First-principles data

[r2SCAN meta-GGA] LaO3 in Cmcm, #63, (001) surface plane, film thickness 10.4 Å (remark: doubtful: the cell's symmetry or starting geometry may have kept it from a lower structure): ⟨dNN⟩ = 1.818 angstrom, separation of the film's two opposite outermost atomic planes = 9.520 angstrom, minimum interatomic distance = 1.273 angstrom
[r2SCAN meta-GGA] ScAgGa in P-62m, #189: mean atomic volume = 18.3 Å³ per atom
[DFT-LDA] TiWMoAl in F-43m, (110) surface, 8.8 Å film: WF = 4.76 eV
[DFT (PBEsol)] CoPd5 in R32, #155, Cu substitutional on Co (Cu_Co), sublattice concentration 1/4: lattice constant a = 4.689 angstrom, lattice parameter c = 13.33 angstrom, average distance from the dopant site to its 12 nearest neighbors = 2.719 angstrom, volumetric strain based on volume per atom = 0.182 %